r2SCAN+U run on CaCr2F10 [C2] (remark: has imaginary modes) finished: most imaginary phonon frequency = -43 cm-1, highest phonon frequency = 787 cm-1, highest longitudinal phonon frequency at gamma = 787 cm-1